Calculated properties

Within optB88-vdW//r2SCAN+rVV10, the reaction MoF6 → MoF5* + F* at a full inhibitor layer of 3-hexyne (bound by hexyne → C6H9* + ½ H2; 3.4 per nm²), less one molecule per cell, on clean W(110) (in-plane cell area 1.48 nm²) (remark: not checked against measurements; an unconfirmed saddle) is found to have a transition-state energy referenced to the reactants at infinite separation of -2.80 eV, an activation barrier from the adsorbed state of 0.15 eV and a ΔETS, inhibited minus uninhibited surface, each at its best site of -0.09 eV.

Within r2SCAN+rVV10, the reaction C-H* + RuO4 → C-(RuO4·H)* at a full inhibitor layer of HCOOH (bound by HCOOH + OH* → CHO2* + H2O; 1.4 per nm²) on methyl-functionalized amorphous SiO2 (model of SiOCH) with 2.8 Si-CH3/nm² and 1.4 OH/nm² (in-plane cell area 1.45 nm²) (remark: not checked against measurements; one patch of a glass that a learned potential made; the slab may have a lower form) is found to have a transition-state energy referenced to the reactants at infinite separation of 0.82 eV, an activation barrier from the adsorbed state of 1.37 eV, a ΔETS, inhibited minus uninhibited surface, each at its best site of 0.03 eV and a ΔE, separated reactants → adsorbed products of -1.18 eV.

The reaction [C6H6N]* + Ru(PhEt)(Et-chd) → [C6H6N]Ru(PhEt)* + Et-chd (Ru(PhEt)(Et-chd) = (1-ethyl-1,4-cyclohexadiene)(ethylbenzene)ruthenium) at a full inhibitor layer of aniline (bound by aniline → C6H6N* + ½ H2; 1.9 per nm²), less one molecule per cell, on clean Ru(0001) (in-plane cell area 1.57 nm²) was studied in optB88-vdW//r2SCAN+rVV10 (remark: not checked against measurements; from a constrained structure, not a true saddle), where its transition-state energy referenced to the reactants at infinite separation equals 0.46 eV and its activation barrier from the adsorbed state equals 3.05 eV.

Within rev-vdW-DF2//r2SCAN+rVV10, the reaction N-H* + Hf(NMe2)4 → N-Hf(NMe2)3* + HNMe2 (Hf(NMe2)4 = tetrakis(dimethylamido)hafnium) at a full inhibitor layer of 2,2,6,6-tetramethyl-3,5-heptanedione (enol) (bound by Hthd + NH2* → C11H19O2* + NH3; 1.7 per nm²) on amorphous Si3N4 with 4.3×10¹⁴ cm⁻² NH2 and 4.3×10¹⁴ cm⁻² NH (in-plane cell area 1.16 nm²) (remark: not checked against measurements; from a constrained structure, not a true saddle; its edge-sharing tetrahedra may be unusually reactive; one patch of a glass that a learned potential made; the slab has a lower form) is found to have a transition-state energy referenced to the reactants at infinite separation of 5.83 eV, an activation barrier from the adsorbed state of 6.42 eV and a ΔETS, inhibited minus uninhibited surface, each at its best site of 6.46 eV.

Within HSE06-D3(BJ)//r2SCAN+rVV10, the reaction O-H* + Ir(acac)3 → O-Ir(acac)2* + Hacac (first ligand exchange) on hydroxylated α-Al2O3(0001) with 15.3 bridging OH/nm² (in-plane supercell area 1.37 nm²) (remark: r2SCAN+rVV10 missed its lab check on barriers; a higher saddle may lie on the way; a structure isn't fully relaxed; crowded by its periodic images) is found to have an apparent barrier referenced to separated reactants of 0.22 eV.